First-principles data

formula  space group  method  remark  formation energy [eV per atom]
monoclinic Ag7Cu  C2/m  DFT (r2SCAN)  -  0.0
rhombohedral Pd2Ag3  R-3m  RPA@r2SCAN  -  -0.1
rhombohedral Zn3In2Se6  R3  MS2  doubtful: it includes the strain energy of another functional's geometry  -0.6
rhombohedral InY2Al4N7  R3m  DFT (PBEsol)  -  -1.1